{"formula": "Pb2HfTiO6", "sg": "I4/m", "xc": "DFT (PBEsol)", "remark": "doubtful", "average electron effective mass [m0]": 0.83}
{"formula": "Sc3YB8", "sg": "P6/mmm", "case": "N_B (site 1 of 2), 1 out of 16", "xc": "DFT-LDA", "density of states N(E) averaged over approximately EF ± 0.4 eV [states/eV per atom]": 0.290}
{"formula": "Na5C3N6", "sg": "Im-3m", "case": "O substituting for C, 1 in 6", "xc": "r2SCAN meta-GGA", "remark": "doubtful: it includes the strain energy of another functional's geometry", "substitution energy [eV]": 3.58}
{"formula": "In2MgSb(010) surface", "sg": "Cm", "case": "slab thickness = 6.2 Å", "xc": "DFT (PBEsol)", "surface energy [J m-2]": 0.48}
{"formula": "1T-PtSe2", "sg": "P-3m1", "case": "atomically thin sheet, 1-layer slab", "xc": "DFT (PBE)", "VBM depth below vacuum [eV]": 5.70}
{"formula": "rock-salt SnAs", "case": "Sb_As, 6.25% Sb-doped", "xc": "r2SCAN meta-GGA", "lattice constant a [Å]": 5.779, "mean distance between the dopant and its 6 nearest neighbours [Å]": 2.973, "relative variation of the volume per atom [%]": 1.487}
{"formula": "Ga2InAs3(100) surface", "sg": "Imm2", "case": "slab thickness = 6.1 Å", "xc": "HSEsol", "VBM depth below vacuum [eV]": 5.36}
{"formula": "In2AlP2As", "sg": "P3m1", "case": "(11-20) surface, 8.3 Å film", "xc": "rev-vdW-DF2", "electron affinity (EA) [eV]": 4.19}
{"formula": "ordered ZrS1.5Se0.5", "sg": "P3m1", "case": "As_S (site 1 of 3), 8.33% As-doped", "xc": "DFT-LDA", "remark": "doubtful", "total magnetization of the cell [μB]": 0.147, "max. atomic spin moment ms [μB]": 0.042}
{"formula": "Ru2YSi2", "sg": "I4/mmm", "xc": "rSCAN", "density of states N(E) averaged over approximately EF ± 0.4 eV [states/eV per atom]": 0.454}
{"formula": "ZnNi", "case": "thin (110)-oriented layer, around 8 angstroms thick, outermost zinc swapped out for manganese", "xc": "DFT (PBE)", "average distance from each atom to its closest neighbor [Å]": 2.494, "z_max − z_min of the atomic positions [Å]": 5.939, "nearest-neighbor distance between a substituted site and the rest of the film [Å]": 2.534}
{"formula": "ordered Cd0.5Hg0.5Te(11-20) surface", "sg": "P3m1", "case": "slab thickness = 6.9 Å", "xc": "DFT (PBE)", "electron affinity (EA) [eV]": 3.71}